clean Ru(0001) vs. amorphous HfO2 with 6.7 OH/nm², initial uptake of tetrakis(dimethylamido)hafnium after the inhibitor butylamine (100 Pa; a layer with a one-molecule gap in each cell wherever it stays), precursor supplied at 10 Pa by transition-state theory on optB88-vdW//r2SCAN+rVV10 (no better than guessing on published processes) (remark: r2SCAN+rVV10 missed its lab check on sticking probabilities; first steps on ideal surfaces, not a film's selectivity; one patch of a glass that a learned potential made; this approach missed its lab check on selectivity) => log10 of the uptake rate ratio of Ru(0001) to HfO2 at 150 °C 0.0